Calculated properties

| Compound | Space group | System | Functional | Remark | Result |
|---|---|---|---|---|---|
| bare TiN(100) | - | reaction [C6H13S]* + MoO2Cl2 → Cl* + [C6H13S]MoO2Cl at a full inhibitor layer of hexanethiol (bound by HexSH → C6H13S* + ½ H2; 5.6 per nm²), less one molecule per cell,, 1.78 nm² cell, gas at 10 Pa | transition-state theory on r2SCAN+rVV10 | not checked against measurements; its electronic state is in doubt; with estimated vibrations | E$_{A}$ (Arrhenius) for volatile product desorption at 400 °C 1.31 eV; lg(A/s⁻¹), desorption of the gaseous product, T = 400 °C 21.0; common logarithm of k$_{des}$ in s⁻¹ for the volatile product at 400 °C 11.2 |
| amorphous HfO$_{2}$ with 6.7×10¹⁴ OH/cm² | - | reaction O-H* + RuCpEt(CO)2 → O-RuEt(CO)2* + CpH (RuCpEt(CO)2 = dicarbonyl(cyclopentadienyl)(ethyl)ruthenium), supercell area 1.19 nm², p$_{gas}$ = 10 Pa | transition-state theory on HSE06-D3(BJ)//r2SCAN+rVV10 | r2SCAN+rVV10 missed its lab check on sticking probabilities; a higher saddle may lie on the way; one patch of a glass that a learned potential made | Arrhenius parameter E$_{a}$ for the rate constant from the adsorbed state at 250 °C 1.52 eV; log10 of the first-order rate constant for reaction of the adsorbed species, in s⁻¹, at 250 °C -2.3; common logarithm of the rate coefficient for the reverse process (per second) at 250 °C 7.3; log10 of the probability of reaction per gas-surface collision at 250 °C -9.5 |
| V_N near the Al$_{2}$O$_{3}$/Al$_{0.25}$Ga$_{0.75}$N(0001) interface | - | 6.1 Å deep in Al$_{0.25}$Ga$_{0.75}$N from interface 2, the N-polar (000$\bar{1}$) face of Al$_{0.25}$Ga$_{0.75}$N in contact with Al$_{2}$O$_{3}$, coordinated by 1 Al and 3 Ga | DFT-HSE06 | one site in one model; this method missed its lab check | Fermi contact coupling of 69Ga at the atom carrying the most spin, charge state 0 1674.8 MHz |
| gaseous TaMeCl3 | - | name: trichloro(methyl)tantalum | B2GP-PLYP-D3(BJ)//ωB97X-D3(BJ) | not checked against measurements; a ground state's spin is unsure | adiabatic EA 1.32 eV; first VDE of the corresponding monoanion 1.73 eV |
| an adlayer of dmap on Ni-terminated δ-Ni2Si(100) (axes b < a < c) | - | 1.57 nm² cell, dmap: 1-dimethylamino-2-propoxide | rev-vdW-DF2 | not checked against measurements | adsorbate formation energy, averaged over the adlayer at 0.6/nm², with respect to CH$_{4}$(g), H$_{2}$O(g), NH$_{3}$(g) and H$_{2}$(g) 2.50 eV; adsorbate formation energy, averaged over the adlayer at 1.3/nm², with respect to CH$_{4}$(g), H$_{2}$O(g), NH$_{3}$(g) and H$_{2}$(g) 2.56 eV; adsorbate formation energy, averaged over the adlayer at 1.9/nm², with respect to CH$_{4}$(g), H$_{2}$O(g), NH$_{3}$(g) and H$_{2}$(g) 2.67 eV; adsorbate formation energy, averaged over the adlayer at 2.5/nm², with respect to CH$_{4}$(g), H$_{2}$O(g), NH$_{3}$(g) and H$_{2}$(g) 3.06 eV; adsorbate formation energy, averaged over the adlayer at 3.2/nm², with respect to CH$_{4}$(g), H$_{2}$O(g), NH$_{3}$(g) and H$_{2}$(g) 3.32 eV |
| polar orthorhombic HfO$_{2}$ (Pca21) with clustered Ce dopants on 12.5% of the cation sites | - | polarization flipped uniformly in a stress-free Hf$_{28}$Ce$_{4}$O$_{64}$ cell, polar layers and nonpolar spacers trading roles | r2SCAN+rVV10 | - | mean displacement of the anion sublattice relative to the cation sublattice 0.531 Å; path-averaged dynamical charge of the anion -1.93 e |
| VSi$_{2}$ | P6$_{2}$22, No. 180 | unsupported 0.42-nm-thick nanosheet with (0001) faces, made, 2 ML thick | PBEsol on rescaled r2SCAN geometries | not checked against measurements | energy ΔE above the bulk crystalline phase (T = 0 K) 0.862 eV/atom; excess energy normalized by the nominal surface area at 0 K 2.34 J m-2 |
| gaseous Si(OMe)3(OAc)⁺ | - | doublet, cation of: (acetato)trimethoxysilane | ωB97X-D3(BJ) | - | shortest center-to-ligand Si-O distance 1.583 Å; max. central atom-ligand distance d(Si-O) 2.822 Å; min ∠O-Si-O 48 degrees; max. bond angle O-Si-O 140 degrees |
| beta-Si$_{3}$N$_{4}$ | - | In incorporated on the Si sublattice, 1E20 defects/cc, defect charge -1, free-carrier scattering off | r2SCAN + T-matrix and Boltzmann transport | this method missed its lab check on dopants that give free carriers; the defect's scattering is probably a little low; this method makes the pure crystal's conductivity far too high | mode-averaged phonon-defect scattering rate at ν = 2 THz 5.2 ns⁻¹; mode-averaged phonon-defect scattering rate at ν = 3 THz 190 ns⁻¹; mode-averaged phonon-defect scattering rate at ν = 4 THz 490 ns⁻¹; mode-averaged phonon-defect scattering rate at ν = 6 THz 130 ns⁻¹; mode-averaged phonon-defect scattering rate at ν = 8 THz 170 ns⁻¹; mode-averaged phonon-defect scattering rate at ν = 12 THz 140 ns⁻¹ |
| NiAs-type PtBi | - | - | DFT-PBEsol | not checked against measurements | A$_{FS}$ (sum of spin-up and spin-down) 31.4 Å⁻²; mean Fermi velocity v$_{F}$ 10.1 ×10⁵ m/s; DOS at E$_{F}$ 0.453 states/(eV atom) |
| gaseous nPrCOOH | - | name: butyric acid | B2GP-PLYP-D3(BJ)//ωB97X-D3(BJ) | not checked against measurements | adiabatic ionisation potential (AIP) for forming the rearranged cation 9.36 eV |
| a-SiO$_{2}$ surface at a coverage of 4.1 OH/nm² | - | band of the antisymmetric C-H stretch of CH2 bonded to C and N (2 modes per cell) at the reacting site after the step O-H* + Hf(NEtMe)4 → O-Hf(NEtMe)3* + HNEtMe, 1.5 nm² supercell | r2SCAN+rVV10 | one small patch, and a learned potential made the glass; the product may have lower forms | bond length averaged over the stretching bonds 1.103 Å; interatomic force constant along the bond axis, from the Cartesian Hessian 27.1 eV/Å² |
| single H atom adsorbed on the fcc Al(111) surface in each periodic cell | - | surface area per cell: 111 Å² | r2SCAN + Boltzmann transport | this method missed its lab check | drift-momentum loss fraction 1 − p on electron scattering (specular = 0) 0.512; excess resistivity × film thickness per surface, thick-film limit 4.85 μΩ cm nm; cross section for diffuse scattering per defect 3.9 Å²; defect-induced increase in the resistivity-thickness product, scaled to a defect density of 1 nm⁻² 0.37 μΩ cm nm |
| W_4/GaN(10$\bar{1}$0) (clean surface) | - | unreacted with the surface | rev-vdW-DF2 | the same calculation in r2SCAN+rVV10 missed its lab check; rests on an intact structure that is metastable against reacting with the surface; the flat form isn't level | energy of the heaped or upright form less the flat-lying form 0.55 eV |
| CH3NH2 adsorbed on Si-terminated ZrSi2(021) (axes c < a < b) | - | - | RPBE//rev-vdW-DF2 | the same calculation in rev-vdW-DF2 missed its lab check on binding energies | Gibbs free energy change on adsorption (harmonic) at 200 °C and 10 Pa 0.82 eV; Gibbs free energy change on adsorption (harmonic) at 300 °C and 10 Pa 1.07 eV; Gibbs free energy change on adsorption (harmonic) at 400 °C and 10 Pa 1.31 eV |
| the reaction IrF6(g) + (CH3)3CNH2(g) → Ir(s) + CH3CCH(g) + HCN(g) + 6 HF(g) | - | - | optB88-vdW//rev-vdW-DF2 | this method missed its lab check, putting depositions too far uphill | electronic energy change of the reaction, ΔE -0.33 eV; reaction free energy at 200 °C with each gas at 1 bar -5.02 eV; reaction free energy at 300 °C with each gas at 1 bar -5.91 eV; reaction free energy at 400 °C with each gas at 1 bar -6.80 eV |
| clean NiAl(110) surface | - | surface Al atom (bonded to 6 Ni and 2 Al, and to N of the adsorbate; 0.2 Å above the adsorbate-free surface's top heavy atom) beside intact adsorbed MeNH2, adsorbate coverage of 1.08 per nm² | r2SCAN on r2SCAN+rVV10 geometries | - | Bader charge on Al in the ground state 1.76 e; Bader atomic charge q(Al) in the core-hole final state, hole charge counted 0.35 e |
| amorphous In-Ga-O with In:Ga = 1:1 | - | In atom (bonded to 5 O; 3.50 Å from the defect) at an O vacancy holding two H (charge +2; as one H on metal and a hydroxyl; the missing O was bonded to 1 In and 2 Ga; nearest metals Ga at 1.8 Å, Ga at 1.9 Å, In at 2.4 Å, Ga at 3.4 Å and In at 3.8 Å) | DFT-r2SCAN | such values missed their lab check, which had only other elements; a learned potential made the glass | ¹¹⁵In C_Q -151 MHz; asymmetry parameter of the nuclear quadrupole interaction 0.77 |
| amorphous InGaZnO4 of low density (4.75 g/cm³) | - | metal with a share of the trapped electrons at interstitial H (charge -1; with two electrons trapped on metals) | HSE06 ΔSCF on r2SCAN geometries | not checked against measurements; a learned potential made the glass; without the cell's charged background, about 0.2 eV higher per unit of positive charge; some sites may ionize in a larger cell; some sites include a lasting rearrangement of the glass; most sites are probably less stable than at charge +1 | In 3d BE shift vs. the defect-free film's In mean (average of the 3 sites with 5 O as bonded neighbors) -0.76 eV |
| Hf | P63/mmc | I1 stacking fault on (0001) | LDA on r2SCAN geometries | not checked against measurements | fault energy per unit area 202 mJ/m² |
| amorphous AlN network | - | reaction Al-N + NH3 → Al-NH2 + H-N of one molecule with one Al-N bond, single 2.06 Å bond chosen for low E$_{TS}$, 5 N around the attacked Al and 4 Al around the leaving N, whose other bonds make 99°, 116° and 137° with this one | r2SCAN+rVV10 | not checked against measurements; a learned potential made the glass; other bonds change too; the search is unsure in glasses with a metal | ΔE(free molecule + empty glass → pre-reaction complex) 0.58 eV |
| amorphous In-Ga-Zn oxide (In:Ga:Zn = 4:1:1) | - | O atom (neighbours In at 2.03 Å (which has 4 O), In at 2.14 Å (4 O), In at 2.17 Å (6 O); 2.0 Å from the defect) at an O vacancy (charge +2; the missing O was bonded to 4 In; nearest metals In at 2.2 Å, In at 2.2 Å, In at 2.7 Å, In at 3.4 Å and In at 3.7 Å) | LAK with a full core hole on r2SCAN geometries | such values missed their lab check; a learned potential made the glass; includes a lasting rearrangement of the glass | O K-edge onset energy relative to that of the same atom in the defect-free cell 0.03 eV; O K-edge absorption centroid shift relative to the same atom without the defect -0.29 eV |
| gas-phase dissociation Nb(NtBu)Br⁻ → NbBr + NtBu⁻ | - | - | ωB97M-V//ωB97X-D3(BJ) | not checked against measurements | D(0 K) 6.51 eV |
| Si-Si bond scission by HF(aq) in Si(GeH$_{3}$)$_{2}$(OH)-SiH$_{3}$ (a molecular model of SiGe) | - | associative pathway, 3 additional explicit waters, etchant concentration 1 mol/L | B3LYP-D4/C-PCM | this method missed its lab check | Gibbs energy change at 25 °C on going from the structure at the foot of the ωB97M-V barrier to the one at its top 112.6 kJ mol⁻¹ |